gaseous Ru(CO)4(PF3), name: tetracarbonyl(trifluorophosphine)ruthenium; G0W0@ωB97X-D3(BJ)//ωB97X-D3(BJ) (remark: not checked against measurements); ionization energy of occupied level 7, counted from the highest, degenerate levels grouped 15.8 eV; ionization energy of occupied level 8, counted from the highest, degenerate levels grouped 16.0 eV; ionization energy of occupied level 9, counted from the highest, degenerate levels grouped 16.2 eV; ionization energy of occupied level 10, counted from the highest, degenerate levels grouped 16.4 eV; ionization energy of occupied level 11, counted from the highest, degenerate levels grouped 16.6 eV; ionization energy of occupied level 12, counted from the highest, degenerate levels grouped 17.0 eV